- OH-terminated α-cristobalite SiO2(101) with 4.9 single Si-OH groups per nm², band of the umbrella of CH3 bonded to N (4 modes per cell) at the reacting site after the step Hf-O-H* + SiH(NMe2)3 → Hf-O-SiH(NMe2)2* + HNMe2 (earlier: HfCl4 binds at O-H and loses Cl as HCl, then H2O replaces the grafted group's Cl with OH, releasing HCl (three times)), cell area 1.6 nm²: PBEsol (remark: not checked against measurements; the product may have lower forms) infrared intensity I_⊥ (per cell, field perpendicular to the surface plane) 3.8 km/mol